Crystal, System, Method, Remark, Equilibrium charge state with EF = E_VBM of GaN [e], Lowest-energy charge state with the Fermi level at the GaN CBM [e]
nitrogen vacancy with an added hydrogen atom near the interface of SiO₂ deposited on the polar faces of GaN, "3.9 Å inside GaN from interface 1, SiO₂/GaN on the (0001) Ga face", TASK, one site in one model; shallow levels aren't counted; the passivant doesn't stay bonded at the defect, 2, 0.00